First-principles data

2H-AlN, Re substituting for Al, N↑ − N↓ equivalent to 1 μB at q = +1 and 0 μB at q = 0 / hybrid DFT (HSE06) (remark: from an extrapolated curve; such barriers missed their lab check, and real ones can be far lower) / classical activation energy for hole capture at charge 0, from the CC diagram: 2.17 eV
α-cristobalite SiO2(101) with 4.9 Q³ silanols/nm², C atom (bonded to H, 2 C and Sc; C-C 1.42 Å, C-Sc 2.46 Å; one of 8 alike) of intact adsorbed Sc(MeCp)3, coverage 0.61 × 10¹⁴ cm⁻² / r²SCAN+rVV10 (remark: partly dissociated, with a bond stretched by over 18%) / d_C-H: 1.08 angstrom / vertical position with respect to the top non-H surface atom prior to adsorption: 4.4 angstrom
hydroxylated anatase TiO2(001), with 4.7 terminal OH per nm², C atom (bonded to 2 H, C and Si) of intact adsorbed Si(nPr)(OMe)3, coverage 0.78 per nm² / HSE06 ΔSCF on r²SCAN+rVV10 geometries (remark: not checked against measurements; the real surface's full reconstruction is left out) / core-level C 1s binding-energy shift (relative to C bonded to 2 H, C and Si in gaseous Si(nPr)(OMe)3): -0.27 eV
gaseous CoCp(C4H6), name: (butadiene)(cyclopentadienyl)cobalt / binary-encounter-Bethe (BEB) theory on G0W0 levels//ωB97X-D3(BJ) (remark: not checked against measurements) / σ_max (total electron-impact ionization): 26.8 Å² / position of the maximum in the electron ionisation cross-section: 80 eV
Ti on the Si site at the coincidence interface between tetragonal WSi2(110) and Ta-terminated TaN(0001) in the WC structure, solute occupying an Si site 1.0 Å from the interface plane, one per 0.71 nm², surface cells matched 4:9, rotated by 0.2°, TaN strained 3.1% and 2.3% / DFT (r2SCAN) (remark: not checked against measurements; an idealized interface, with no sites tried inside the TaN) / impurity segregation energy with respect to a substitutional lattice site in bulk WSi2 (negative if bound): -1.19 eV
the gas-phase ligand exchange B(CH3)3 + Si(CH3)3(N(CH3)2) → B(CH3)2(N(CH3)2) + Si(CH3)4 / r²SCAN-D4//ωB97X-D3(BJ) (remark: not checked against measurements) / enthalpy change from reactants to products at 298 K: -72.9 kJ/mol
adsorption system of MoF6 on hydroxylated HfO2(001) (monoclinic phase), 7.6 bridging OH nm^-2, adsorbed as the whole molecule, 0.95 per square nanometre / rev-vdW-DF2//r²SCAN+rVV10 (remark: not checked against measurements; at best metastable, as a reacted form is lower in r2SCAN+rVV10) / ΔE_ads (negative means binding): -1.13 eV
a-InGaZnO4 slab with a surface OH concentration of 6.9 per nm², reaction O-H* + Zr(NEtMe)4 → O-Zr(NEtMe)3* + HNEtMe (first ligand exchange), in-plane supercell area of 1.16 nm² / RPBE//r²SCAN+rVV10 (remark: not checked against measurements; one patch of a glass that a learned potential made; the path is probably at a poor site) / energy of reaction ΔEr (reactants and products both separated): -0.56 eV / reaction energy from isolated reactants to adsorbed products (before desorption): 0.37 eV / ΔE for desorption of the volatile product: -0.93 eV